DFT results

Calculations on an H atom (neighbours Zn at 1.75 Å (which has 3 O), In at 2.01 Å (4 O); nearest O at 2.70 and 2.78 Å) at an O vacancy holding one H (charge +1; as H on metal; the missing O was bonded to 1 In and 2 Zn; nearest metals Zn at 2.0 Å, In at 2.1 Å, Zn at 2.3 Å, Ga at 2.8 Å and Ga at 3.0 Å) in amorphous InGaZnO4 with LAK on r2SCAN geometries (remark: such values missed their lab check, which had only other elements; a learned potential made the glass) yield a quadrupole coupling C_Q of ²H of 0.051 MHz and a field-gradient asymmetry η of 0.17.